Compound & Space group & Theory & Minimum optical phonon frequency ω$_{min}$ at the Γ point (imaginary modes negative) [1/cm] \\
\hline
ScSiTe$_3$ & P$\bar{3}$1m, trigonal & PET-OMat-S+D3(BJ) (machine-learned potential) & 55.56 \\